DFT results

At the PBEsol level, Rb2CP2 (C2/m) shows a formation energy of -0.10 eV per atom.

At the PBEsol level, La2S2Te (Immm) shows a formation energy of -1.95 eV per atom.

At the r2SCAN level, Hf3NbPd8 (Immm) shows a formation energy of -0.73 eV per atom.

At the MACE-MPA-0 (machine-learned potential) level, Mg4ZnCdSe6 (C2/m) shows a formation energy of -0.96 eV per atom.

At the PBEsol level, In2Ga3Sb5 (R3m) shows a formation energy of -0.08 eV per atom.

According to r2SCAN, Sc2RuPt (P4/mmm) has a formation energy of -1.07 eV per atom.

According to r2SCAN+D3(BJ), Ga4SiGeSe2 (I-4) has a formation energy of -0.32 eV per atom.

At the r2SCAN level, BaSrH3I (C2/m) shows a formation energy of -1.07 eV per atom.

According to PBEsol, LaGaSi (C2/m) has a formation energy of -0.64 eV per atom.

According to SevenNet-0 (machine-learned potential), Ca2Zn3La (P4/mmm) has a formation energy of -0.29 eV per atom.

At the MACE-MPA-0 (machine-learned potential) level, Zr2Nb2CB3 (Cmmm) shows a formation energy of -0.58 eV per atom.

At the r2SCAN level, Ni2Co3 (I4/mmm) shows a formation energy of 0.06 eV per atom.

According to LDA, CdScSe2 (R-3m) has a formation energy of -1.06 eV per atom.

According to r2SCAN, SrPdSn3 (I4mm) has a formation energy of -0.60 eV per atom.

According to PBEsol, Hg5AuCu2 (I4/mmm) has a formation energy of 0.16 eV per atom.

At the optB88-vdW level, Sn4PbSi3 (R3m) shows a formation energy of 0.25 eV per atom.

At the r2SCAN+rVV10 level, AlGaO2Cl2 (Pmm2) (remark: doubtful: it includes the strain energy of another functional's geometry) shows a formation energy of -2.25 eV per atom.

At the r2SCAN level, BaPb2O3 (Imma) shows a formation energy of -1.79 eV per atom.

According to SevenNet-0+D3(BJ) (machine-learned potential), CAl4Cl6O (R3m) has a formation energy of -0.94 eV per atom.

According to MACE-MPA-0 (machine-learned potential), Au4Sn (I4/m) has a formation energy of -0.05 eV per atom.

At the HSE06 level, Li2SrGeSe2S2 (Fmm2) shows a formation energy of -1.31 eV per atom.

At the HSE06 level, Cd3HgS2Te2 (P3m1) shows a formation energy of -0.55 eV per atom.

At the RPA@r2SCAN level, WNi4Al3 (I4/mmm) shows a formation energy of -0.34 eV per atom.

At the PBEsol level, Rb2KTlBr4 (P2/m) shows a formation energy of -1.61 eV per atom.